Simulation summary

mu-Nb7Co6, at p = 8 GPa by PBEsol => volume 13 Å³ per atom
hexagonal NbCoAl (P-62m) by SevenNet-l3i5 (machine-learned potential) (remark: doubtful: it relaxed to a cell whose proportions differ from the given one's by over 8%) => volume 14 Å³ per atom